First-principles data

formula, case, theory, remark, electric quadrupole coupling constant C_Q of the O-17 nucleus [MHz]
amorphous InGaZnO4, "O atom (bonded to 2 In and 1 Ga; 3.31 Å from the defect) at an O vacancy (charge +2; the missing O was bonded to 1 In and 2 Ga; nearest metals Ga at 1.9 Å, Ga at 2.2 Å, In at 2.3 Å, Zn at 2.8 Å and Zn at 2.9 Å)", HSE06 on r2SCAN geometries, such values missed their lab check; a learned potential made the glass, 5.48